* shorted MIM capacitor with a wurtzite AlN(0001) dielectric and Pt(111) electrodes, 8 cation planes thick, fcc Pt strained to fit the film, single domain, with 1/3 O added for each outermost cation at its top interface, polarized away from the top interface, at the interface that the polarization points toward: r2SCAN+rVV10 (remark: not checked against measurements; an electrode reconstructed; an interface reacted) interfacial Al–Pt contact density (Al in the film, Pt in the electrode) 16.0 per nm², minimum Al(film)–Pt(electrode) interatomic distance d_min 2.50 angstrom, average Al(film)–Pt(electrode) contact distance 2.61 angstrom